Calculated properties

| Compound | Symmetry | System | Functional | Remark | Result |
|---|---|---|---|---|---|
| SnGeSiN₄ | Pm, monoclinic | neutral Si_Sn center (site 1 of 2), 28-atom host supercell, chemical potentials taken from the elemental phases | PBE | doubtful: it includes the strain energy of another functional's geometry | formation energy -4.3 eV |
| hafnium tantalum carbide (HfTa₂C₃) | I4/mmm, tetragonal | - | PBEsol | - | volume 11 Å^3/atom |
| CSi₅ | Amm2, orthorhombic | - | PET-MAD-S 1.6 (machine-learned potential) | - | maximum phonon frequency at Γ (simulation cell) 720.0 1/cm |
| Janus SnSSe | P3m1 | sheet, 3 layers | LDA | doubtful | IP 6.8 eV |
| AlB2-type TiB₂ | P6/mmm, hexagonal | - | PBE | - | electronic density of states near the Fermi level (within about 0.4 eV) 0.135 states/eV per atom; Drude plasma energy ħω_p averaged over directions 3.625 eV; ħω_p,ab 3.714 eV; free-carrier plasma energy in the c direction 3.439 eV; direction-averaged ρλ 22.19 10⁻¹⁶ Ω m²; bulk resistivity × MFP, basal plane 20.42 10⁻¹⁶ Ω m² |
| Fe (111) surface | Fm3̄m, cubic | 3.9-Å-thick slab | LDA | doubtful | electronic density of states near the Fermi level (within about 0.2 eV) 1.967 states/eV per atom |
| TlGaGe₂Te₂ | R3m, rhombohedral | 2D sheet, 1 ML | PBE+D3(BJ) | - | mean nearest-neighbor separation 2.613 Å; distance between the outermost atomic planes 8.715 Å; lattice parameter a 4.156 Å |
| AlIn5P5As | P1 | - | PBE | - | calculated bandgap 0.7 eV |
| GeSiO4 | Cmmm | neutral Ge vacancy, 24-atom cell | PBE | - | average outward displacement of the defect's nearest neighbors 0.080 Å; displacement d_max of the most displaced host atom 0.137 Å |
| scandium manganese selenide (Sc₂MnSe₄) | Fd3̄m, cubic | neutral V_Sc center, 28-atom supercell | PBE | - | total spin moment ms of the cell 17 μ_B; maximum local spin moment 4.114 μ_B |
| titanium molybdenum carbide (Ti₂Mo₂C₃) | R3m, rhombohedral | neutral V_C center (site 2 of 3), 28-atom host supercell, chemical potentials taken from the elemental phases | PBEsol | - | formation energy 1.5 eV |
| indium nitride (InN) | F4̄3m, cubic | (110) surface plane, 7.1-Å-thick slab | optB88-vdW | doubtful: it includes the strain energy of another functional's geometry | surface energy per unit area 1.6 J m-2 |
| AuAlAsBr | Cc | (010) surface, 18.2 Å film | PBEsol | - | IP 5.2 eV |
| As₂Se₃ | - | S_Se center (site 3 of 3) in a sheet, on 1 of 18 sublattice sites | PBE | - | lattice parameter a 3.762 Å; length of lattice vector b 9.706 Å; distance between the outermost atomic planes 5.797 Å; ⟨dNN⟩ (dopant site, 3-fold coordination) 2.489 Å; areal strain based on area per atom -0.488 % |
| palladium copper phosphide (PdCuP) | P6̄2m, hexagonal | - | r2SCAN | - | electronic density of states near the Fermi level (within about 0.4 eV) 0.386 states/eV per atom |
| rock-salt ScP (001) surface | - | 15.9-Å-thick slab | PBE | - | electron work function 4.4 eV |
| molybdenum chromium nitride (Mo₃CrN₄) | P3̄m1, trigonal | (101̄0) surface plane, 4.9-Å-thick slab | PET-OMat-S (machine-learned potential) | - | surface energy per unit area 1.4 J m-2 |
| Cu4SnN4 | P-43m | S substituting for N, 1 in 16 | PBE | - | energy of substitution -2.0 eV |
| CuInSeS (010) surface | Cc, monoclinic | 4.0-Å-thick slab | r2SCAN | - | mean nearest-neighbor separation 2.339 Å; slab thickness between the outermost nuclei 2.422 Å; shortest nearest-neighbor distance 2.197 Å |
| indium gallium zinc oxide (InGaZnO₄) | R3m, rhombohedral | F_O center (next to 1 Ga and 3 Zn), doped with 6.25% fluorine | PBE | - | lattice parameter a 3.373 Å; lattice parameter c 26.54 Å; ⟨dNN⟩ (dopant site, 4-fold coordination) 2.214 Å; ΔV/V (per-atom volumes) 2.258 % |
| ordered Sn₀.₂Si₀.₈C | P3m1, trigonal | neutral V_Si center (site 4 of 4), 30-atom supercell | LDA | - | calculated largest eigenvalue gap in the neighborhood of the Fermi level 1.014 eV; calculated E_LUMO − E_HOMO 0.000 eV |
| TiTaRu₂ intermetallic | P4/mmm, tetragonal | (110) surface plane, 4.3-Å-thick slab | r2SCAN+rVV10 | doubtful: it includes the strain energy of another functional's geometry | surface energy per unit area 2.6 J m-2 |
| GeSi₅ | P2/m, monoclinic | neutral Hᵢ center, in the silicon-rich limit, using a cell of 24 atoms | MACE-MPA-0 (machine-learned potential) | - | formation energy 1.1 eV |
| hafnium vanadium oxide (HfVO₄) | Cmmm, orthorhombic | (100) surface plane, 6.5-Å-thick slab | LDA | - | electron affinity 6.0 eV |